First-principles data

| formula | case | functional | remark | result |
|---|---|---|---|---|
| a Mo vacancy near the interface of amorphous HfO2 on monolayer MoS2 | 3.1 Å into the monolayer MoS2 from interface 2, at a site bonded to 6 S | HISS | one site in one model; the carrier is trapped on other atoms nearby; not converged with the cell's size; a broken-symmetry spin state; the same calculation in HSE06 missed its lab check | trap level E<sub>t</sub>(+2/+1) measured from E<sub>V</sub> of the MoS<sub>2</sub> monolayer 0.71 eV |
| Hf(OiPr)4 adsorbed on Si0.5Ge0.5(100)-(2×1), with one H on each dimer atom | undissociated, 0.41 molecules/nm² | r²SCAN+rVV10 | one random arrangement of the alloy; at best metastable, as a reacted form is lower in r2SCAN+rVV10 | deformation energy of the surface 0.01 eV; adsorbate deformation energy 0.03 eV; adsorbate-slab interaction energy, excluding deformation energies -0.83 eV; non-local dispersion part of the adsorption energy -0.64 eV |